Computed values

monoclinic HfO₂, Sr_Hf defect; r2SCAN meta-GGA (remark: this charge state isn't settled); minimum Sr–O interatomic distance in charge state +2 2.30 Å; off-center distance of the Sr dopant, charge state +2 0.77 Å
HfZrO4 (P-1), Sr on Hf's site, an ordered alloy; r2SCAN meta-GGA; minimum Sr–O interatomic distance in charge state 0 2.28 Å; off-center distance of the Sr dopant, charge state 0 0.18 Å; minimum Sr–O interatomic distance in charge state -1 2.28 Å; off-center distance of the Sr dopant, charge state -1 0.16 Å